First-principles data

PBEsol run on MoCrN₂ in Pmm2, orthorhombic, -0.5% (001) biaxial strain finished: cell length a = 2.692 Å, length of lattice vector b = 2.751 Å, c-axis length = 4.774 Å, crystallographic density Dx = 8.265 g/cm^3, average nearest-neighbour interatomic distance = 2.070 Å, minimum first-shell distance around N = 2.055 Å
LDA run on γ-magnesium orthogermanate, -1% (110) biaxial strain finished: computed minimum vertical band gap = 3.203 eV; vs experiment: Mg2GeO4 (spinel, Fd-3m): optical gap 5.1 eV (film, spectroscopic ellipsometry)
PBEsol run on GeScSbSe4 in I-4m2 finished: volume = 24 Å³ per atom
PBEsol run on SnZrSr₂O₆ in P4/mmm, tetragonal finished: computed E_gap = 2.3 eV
PBEsol run on Al2B3N5 in C2 finished: cell length a = 8.591 Å, length of lattice vector b = 3.959 Å, c-axis length = 6.077 Å, crystallographic density Dx = 3.447 g/cm^3, average nearest-neighbour interatomic distance = 1.641 Å, ∠(a, c) of the conventional cell = 133.2 °
PBEsol run on AlCuAg in P3m1, trigonal, pressurized to 9 GPa (remark: without LO-TO splitting) finished: highest-frequency Γ mode without LO–TO splitting = 333 cm-1
PBE run on Cs4TlF5 in C2/m finished: ⟨d⟩ from the Tl site to its 6 NNs = 2.912 Å
PBE run on CoRu2Si6 in P-3m1, on the lattice of CoNi2Si6 finished: average nearest-neighbour interatomic distance = 2.291 Å, ⟨d⟩ from the Ru site to its 8 NNs = 2.376 Å
LDA run on BAs in P63/mmc, +4.5% uniaxial strain along [11-20], other dimensions held finished: lowest zone-center optical phonon frequency (negative if imaginary) = 29.06 cm-1
PBEsol run on HSnPO3, sheet finished: ionisation energy = 6.1 eV
TPSS run on TaNbC2 in P4/mmm, -0.75% uniaxial strain along [110] finished: density of states within about 0.2 eV of the Fermi energy = 0.331 states/eV per atom, mean Fermi speed = 8.693 10⁵ m/s, E_strained − E_unstrained = 1.151 meV/atom, uniaxial stress (tension positive) = -4.528 GPa
PBEsol run on GaMg₂AgSe₄ in Pmn2₁, orthorhombic, +2.4% (010) biaxial strain finished: volume = 26 Å³ per atom
PBE run on In₄Cu₃Au in P2/m, monoclinic finished: formation energy = 0.0 eV per atom
r²SCAN run on potassium plumbate in Cmc2₁, orthorhombic finished: computed minimum vertical band gap = 1.650 eV
PBEsol run on V3NiSi4 in R3 finished: volume = 12 Å³ per atom
PBEsol run on tausonite (strontium titanate), under uniaxial strain of -1.5% in the [111] direction finished: hole conductivity effective mass (directional harmonic mean) = 1.148 m0, E_strained − E_unstrained = 2.503 meV/atom, uniaxial stress (tension positive) = -4.323 GPa